Calculated properties

Task: estimate the ωB97M-V/SMD//B3LYP-D4 result for the breaking of the Sn-O bond in a cluster model of SnO2, Sn(OH)F2-OSn(OH)3, on reaction with F⁻ in the aqueous phase (3 additional explicit water molecules, 1 M etchant, pathway in which the metal first binds the incoming group) (remark: this method missed its lab check; the metal has fewer neighbors than in many solids, so may react far more easily than its film; the metal may hold too few waters; ωB97M-V's barriers on metals are below measured ones; forms with a further bridge, which can be much lower, were left out).
Answer: activation free energy at 25 °C (largest rise from the reactants or any earlier minimum) 68.5 kJ/mol and per-bond log10 TST rate (rate in s⁻¹) for 1 M etchant at T = 25 °C 0.8

Q: What does r2SCAN-D4/SMD//B3LYP-D4 give for the wet-etch reaction in which aqueous OH⁻ breaks the Si-Si bond of silicon modeled as a SiF3-SiH2SiH3 cluster (microsolvated by 3 extra waters, 1 mol/L etchant, associative route) (remark: this method missed its lab check)?
A: The activation free energy at 25 °C (largest rise from the reactants or any earlier minimum) is 59.4 kJ/mol and the per-bond log10 TST rate (rate in s⁻¹) for 1 M etchant at T = 25 °C is 2.4.

Q: What does DLPNO-CCSD(T)/CBS//B3LYP-D4 plus ωB97M-V/SMD solvation give for the aqueous cleavage of the Si-Si bond of SiF3-SiH3 (a cluster model of silicon) by HF2⁻ with NH4⁺ (3 further explicit waters, etchant at 1 mol/L, its parts already together, an alternative to the lowest path found, associative path) (remark: this method missed its lab check)?
A: The activation free energy at 25 °C (largest rise from the reactants or any earlier minimum) is 68.1 kJ/mol.

Q: What does LC-ωPBE-D3(BJ)/SMD//B3LYP-D4 give for the oxidation of the Al–As bond in the AlAs cluster model Al(OH)2(H2O)-AsH2 by Br2 in aqueous solution (3 addl. explicit H2O, 1 M etchant, alt. path (not lowest found), stepwise oxidation) (remark: this method missed its lab check; rough, as a constrained structure stands in for a saddle; the metal has fewer neighbors than in many solids, so may react far more easily than its film; the metal may hold too few waters; ωB97M-V's barriers on metals are below measured ones)?
A: The activation free energy at 25 °C (largest rise from the reactants or any earlier minimum) is 1.3 kJ/mol.